Calculated properties

transition-state theory on rev-vdW-DF2//r2SCAN+rVV10 (no better than guessing on published processes) run on bare Si(100), with buckled dimers (p(2×2)) versus amorphous Si3N4 with 4.3 NH2 and 4.3 NH per nm², initial uptake of SiHCl3 with no inhibitor, p_precursor = 10 Pa (remark: this method missed its lab check on sticking probabilities; first steps on ideal surfaces, not a film's selectivity; one patch of a glass that a learned potential made; the slab has a lower form; this approach missed its lab check on selectivity; uptake on Si3N4 may be too low) finished: log10 of the uptake rate on bare Si over that on Si3N4 (400 °C) = 1.4, log10 of the uptake rate on bare Si over that on Si3N4 (500 °C) = 1.3, log10 of the uptake rate on bare Si over that on Si3N4 (600 °C) = 0.6
rev-vdW-DF2//r2SCAN+rVV10 run on AlN(0001), with NH2 on three in four of the top Al atoms and NH3 on the rest, carrying the product of Ru(chd)(CO)3 → Ru(chd)(CO)2* + CO, reaction Ru(chd)(CO)2* + H2 → RuH(CO)2(chd·H)*, 1.00 nm² cell (remark: not checked against measurements; the polar slab has an unscreened field; the surface rearranged as it relaxed) finished: activation barrier (from the adsorbed state) = 0.46 eV, transition-state energy (relative to the separated reactants) = 0.12 eV, reaction energy (from the separated reactants to the adsorbed products) = -0.66 eV
rev-vdW-DF2//r2SCAN+rVV10 run on amorphous TiO2 with 4.1 OH per nm², carrying the product of O-H* + RuCp2 → O-Ru(C5H5)* + CpH, reaction Ru(C5H5)* + H2 → RuH* + CpH, 1.46 nm² cell (remark: not checked against measurements; a structure isn't fully relaxed; one patch of a glass that a learned potential made; the reference surface relaxed to a lower form) finished: reaction energy (from the separated reactants to the separated products) = 2.91 eV
optB88-vdW//r2SCAN+rVV10 run on wurtzite CoO(0001) with 5.7 bridging OH per nm² (a model of cobalt's native oxide), HfCl4 adsorbed on a full inhibitor layer of (dimethylamino)trimethylsilane (bound by SiMe3(NMe2) + H* → SiC3H9* + C2H7N; 2.8 per nm²), 1.40 nm² cell (remark: not checked against measurements; this method nearly closes the oxide's gap) finished: molecular adsorption energy (negative if bound) = -0.45 eV
transition-state theory on ωB97M-V//r2SCAN+rVV10 run on hydroxylated monoclinic ZrO2(-111), with 4.5 bridging OH per nm², carrying the product of Ru(acac)2(CO)2 → Ru(acac)(CO)2* + acac*, H2 adsorbed, 1.33 nm² supercell, gas pressure 10 Pa (remark: not checked against measurements; the precursor's own reaction is doubtful) finished: log10 of the equilibrium fractional coverage by the intact molecule, ignoring reactions (250 °C) = -7.4
rev-vdW-DF2//r2SCAN+rVV10 run on Cl-terminated α-cristobalite SiO2(101) (4.9 Cl/nm²), bis(ethylbenzene)molybdenum adsorbed, surface cell area 1.63 nm² (remark: not checked against measurements) finished: molecular adsorption energy (negative if bound) = -0.58 eV
optB88-vdW//r2SCAN+rVV10 run on bare (001) face of TiSi2 in the C54 structure (Strukturbericht notation), reaction [C2H5O]* + Hf(NMe2)4 → NMe2* + [C2H5O]Hf(NMe2)3 (Hf(NMe2)4 = tetrakis(dimethylamido)hafnium) at a full inhibitor layer of ethanol (bound by EtOH → C2H5O* + H*; 5.1 per nm²), surface cell area 1.57 nm² (remark: not checked against measurements; a surface atom is drawn up, over an unknown barrier; the slab has a lower form) finished: reaction energy (from the separated reactants to the separated products) = -0.02 eV
transition-state theory on optB88-vdW//r2SCAN+rVV10 run on clean (110) facet of W, reaction Hf(MeCp)2Me2 → C14H19Hf* + H* (by C-H scission; Hf(MeCp)2Me2 = dimethylbis(methylcyclopentadienyl)hafnium) at a full inhibitor layer of acetic acid (bound by AcOH → C2H3O2* + ½ H2; 7.4 per nm²), less one molecule per cell,, 1.48 nm² supercell, gas pressure 10 Pa (remark: not checked against measurements; a product has no bond to the surface, and might desorb; with estimated vibrations) finished: log10 of the reverse rate constant in s⁻¹ (250 °C) = -0.7
transition-state theory on r2SCAN+rVV10 run on bare TiN(100) surface, H2 adsorbed on a full inhibitor layer of N,N-dimethylaniline (bound by PhNMe2 → C8H10N* + ½ H2; 2.2 per nm²), surface cell area 1.78 nm² (remark: this method missed its lab check on layers' densities and losses) finished: log10 of the prefactor of molecular desorption in s⁻¹ (250 °C) = 12.7, log10 of the rate constant of molecular desorption in s⁻¹ (150 °C) = 12.8, log10 of the rate constant of molecular desorption in s⁻¹ (250 °C) = 12.8, log10 of the rate constant of molecular desorption in s⁻¹ (350 °C) = 12.7, log10 of the rate constant of molecular desorption in s⁻¹ (450 °C) = 12.7
transition-state theory on optB88-vdW//r2SCAN+rVV10 run on OH-terminated amorphous HfO2 (6.7 OH nm⁻²), reaction O-[C3H9Si]* + GaCl3 → O-GaCl2* + [C3H9Si]Cl at a full inhibitor layer of (dimethylamino)trimethylsilane (bound by SiMe3(NMe2) + H* → SiC3H9* + C2H7N; 2.5 per nm²), 1.19 nm² supercell, gas pressure 10 Pa (remark: not checked against measurements; one patch of a glass that a learned potential made; with estimated vibrations) finished: log10 of the net rate per site in s⁻¹, ignoring competing reactions (150 °C) = -9.7, log10 of the net rate per site in s⁻¹, ignoring competing reactions (250 °C) = -5.3, log10 of the net rate per site in s⁻¹, ignoring competing reactions (350 °C) = -2.5
transition-state theory on HSE06-D3(BJ)//r2SCAN+rVV10 run on OH-terminated amorphous Al2O3 (7.2 OH nm⁻²), reaction [C6H6N]* + InMe3 → Me* + [C6H6N]InMe2 (InMe3 = trimethylindium) at a full inhibitor layer of aniline (bound by aniline + OH* → C6H6N* + H2O; 4.5 per nm²), 1.11 nm² supercell, gas pressure 10 Pa (remark: not checked against measurements; one patch of a glass that a learned potential made; the slab has a lower form; with estimated vibrations) finished: log10 of the rate constant of the reaction from the adsorbed state in s⁻¹ (250 °C) = -11.9
transition-state theory on optB88-vdW//r2SCAN+rVV10 run on bare Ru(0001), reaction Ru(acac)3 → Ru(acac)2* + acac* (Ru(acac)3 = tris(acetylacetonato)ruthenium) at a full inhibitor layer of acetic acid (bound by AcOH → C2H3O2* + ½ H2; 7.6 per nm²), less one molecule per cell,, 1.57 nm² cell, gas at 10 Pa (remark: not checked against measurements; a surface atom is drawn up, over an unknown barrier; from a constrained structure, not a true saddle; with estimated vibrations) finished: log10 of the rate constant of the reaction from the adsorbed state in s⁻¹ (250 °C) = -49.3